| compound | symmetry | system | functional | remark | result |
|---|---|---|---|---|---|
| TiN(100) + 2.8 F/nm² (adsorbed on the bare surface) | - | reaction F(g) → F(surface), 0.71 nm^2 surface supercell | r2SCAN+rVV10 | not checked against measurements | mean reaction energy (from zero up to this coverage) -5.48 eV |
| cubic Rh (rhodium) | Fm-3m | slip by 1/2[110] on the (001) plane | RPBE on r2SCAN geometries | not checked against measurements | unstable stacking fault energy (relaxed only along the normal) 973 mJ/m² |
| Si(100)-(2×1) slab fully Cl-capped at the dimers, one Cl per dimer atom | - | etch step (*Si)2(*SiCl)SiCl → the surface without it + SiCl2(g) (SiCl2 leaving, with its neighbour's Cl), 1.18 nm^2 surface supercell | rev-vdW-DF2//r2SCAN+rVV10 | not checked against measurements | reaction energy (to the separated products, at the best site found) 4.85 eV |
| bare Cu(111) | - | reaction Hf(NEtMe)4 → Hf(NEtMe)3* + NEtMe* (Hf(NEtMe)4 = tetrakis(ethylmethylamido)hafnium) at a full inhibitor layer of ethanol (bound by EtOH → C2H5O* + ½ H2; 4.7 per nm²), less one molecule per cell,, 1.48 nm² cell | r2SCAN+rVV10 | not checked against measurements; from a constrained structure, not a true saddle; the inhibitors move aside, over an unknown barrier | transition-state energy (relative to the separated reactants) -0.29 eV; activation barrier (from the adsorbed state) 0.67 eV; shift of the transition-state energy by the inhibitor (inhibited less uninhibited surface, each at its best site) 1.22 eV |
| cubic W (tungsten) | Im-3m | lanthanum on the tungsten sublattice at the γus configuration for (112) slip by 1/2[11-1] | RPBE on r2SCAN geometries | not checked against measurements | segregation energy (on the site nearest the fault plane, negative if bound) -1.738 eV |
| electron-induced dipolar dissociation of gaseous ZrF3Cl into Cl⁻ and ZrF3⁺ | - | - | r2SCAN-D4//ωB97X-D3(BJ) | not checked against measurements | thermochemical threshold energy at 0 K 9.40 eV |
| amorphous SiO2 with 4.1 OH per 100 Å² of surface | - | reaction O-H* + Ru(EtCp)2 → O-Ru(EtCp)* + EtCpH (Ru(EtCp)2 = bis(ethylcyclopentadienyl)ruthenium) at a full inhibitor layer of tris(dimethylamino)(methyl)silane (bound by SiMe(NMe2)3 + H* → SiC5H15N2* + C2H7N; 1.4 per nm²), lateral cell area 1.45 nm², under 10 Pa of gas | transition-state theory on optB88-vdW//r2SCAN+rVV10 | not checked against measurements; one patch of a glass that a learned potential made; the product can fall back, so it assumes a further step that takes 1 s; the slab has a lower form; with estimated vibrations | log10 of the net rate per site in s⁻¹, ignoring competing reactions (150 °C) -20.6; log10 of the net rate per site in s⁻¹, ignoring competing reactions (250 °C) -17.0; log10 of the net rate per site in s⁻¹, ignoring competing reactions (350 °C) -14.3 |
| amorphous Ga-Zn oxide (Ga:Zn = 5:1) | - | O atom (neighbours Ga at 1.81 Å (which has 4 O), Ga at 1.90 Å (3 O), Ga at 1.97 Å (5 O); 3.77 Å from the defect) at an O vacancy holding one H (charge 0; as H on metal; the missing O was bonded to 3 Ga; nearest metals Ga at 1.8 Å, Ga at 1.9 Å, Ga at 2.8 Å, Ga at 2.9 Å and Zn at 3.4 Å) | LAK on r2SCAN geometries | not checked against measurements; a learned potential made the glass; the structure isn't a minimum in HSE06; this form is never the stable one in HSE06 | isotropic ¹⁷O hyperfine coupling -86.0 MHz; principal ¹⁷O hyperfine value (smallest in size) -70.0 MHz; principal ¹⁷O hyperfine value (middle in size) -71.0 MHz; principal ¹⁷O hyperfine value (largest in size) -116 MHz |
| monoclinic InGaZnO4 (IGZO) | P2/m | Si_Ga–Zn_Ga complex, Ga and Zn ordered in rows, charge 0, atom: Si with 4 O at 1.64 to 1.68 Å, part of the defect | PBEsol ΔSCF on r2SCAN geometries | such values missed their lab check; the frozen core may make Si's shifts 10 to 20% too large | core-level Si 2p binding-energy shift (relative to Si on Ga's site at charge +1) -0.48 eV |
| clean Si(001)-(2×1) surface | - | neutral P atom on Si's site, periodic surface cell, 2.36 nm² | rev-vdW-DF2//r2SCAN+rVV10 | r2SCAN+rVV10 missed its lab check | segregation energy from the ninth atomic layer to the top atomic layer (negative if favourable) -0.92 eV; segregation energy from the ninth atomic layer to the second atomic layer (negative if favourable) -0.33 eV; segregation energy from the ninth atomic layer to the third atomic layer (between the dimer rows) (negative if favourable) -0.01 eV; segregation energy from the ninth atomic layer to the third atomic layer (under a dimer row) (negative if favourable) -0.44 eV; segregation energy from the ninth atomic layer to the fourth atomic layer (between the dimer rows) (negative if favourable) -0.06 eV; segregation energy from the ninth atomic layer to the fourth atomic layer (under a dimer row) (negative if favourable) -0.46 eV |
| hydrolytic Si-O cleavage of Si(OH)3-OB(OH)2 (a cluster representing borosilicate glass) by aqueous acid (H3O⁺) | - | extra explicit waters: 3, etchant: 1 M, mechanism: associative | ωB97M-V/C-PCM//B3LYP-D4 | this method missed its lab check; probably too high, as the hydronium must stay beside the bond | Gibbs energy of the reactant complex relative to the separated reactants (25 °C) 31.7 kJ/mol; Gibbs energy of the first transition state relative to the separated reactants (Si-O forms and H transfer, 25 °C) 83.2 kJ/mol; Gibbs energy of the intermediate relative to the separated reactants (adduct, 25 °C) 65.3 kJ/mol; Gibbs energy of the second transition state relative to the separated reactants (Si-O breaks and H transfer, 25 °C) 82.7 kJ/mol; Gibbs energy of the product complex relative to the separated reactants (25 °C) 38.9 kJ/mol |
| the reaction Co(EtCp)2* → Co(EtCp)* + (EtCp)* on Si-terminated CoSi2(111) | - | - | r2SCAN+rVV10//rev-vdW-DF2 | the same calculation in rev-vdW-DF2 missed its lab check; the saddle is mainly another motion than the bond's breaking | activation barrier from the adsorbed reactant 2.06 eV; energy of the transition state relative to the gas-phase reactant 0.10 eV |
| amorphous indium gallium oxide (In:Ga = 1:2 in atomic ratio) with interstitial hydrogen | - | number of atoms: 180, sample index: 7, Fermi level: CBM, reference: ½H2 | HISS | a learned potential made the glass; the activation energy is too high, to judge by measurements | lowest formation energy plus long-range migration barrier (charge +1) 0.86 eV |
| aqueous half-reaction [Fe(C3H4N2)(H2O)5]³⁺ + e⁻ ⇌ [Fe(C3H4N2)(H2O)5]²⁺ | - | ligand, in any protonation state: imidazole | r2SCAN-D4/SMD//B3LYP-D4 with 12 explicit outer waters | the method's mean absolute error on like measurements is 0.30 V | standard reduction potential vs SHE 0.45 V |
| NO on pristine freestanding graphene | - | 0.77 intact molecules per nm² | r2SCAN+rVV10 | not checked against measurements | adsorption energy (negative if bound) -0.16 eV |
| oxygen-deficient ferroelectric o-phase ZrO2 (Pca2_1), uncompensated, O-site vacancy fraction 3.12% | - | no applied stress or strain, modeled with a Zr32O62 cell | r2SCAN+rVV10 | - | density 6.010 g/cm³; effective polar phonon frequency 312 cm-1 |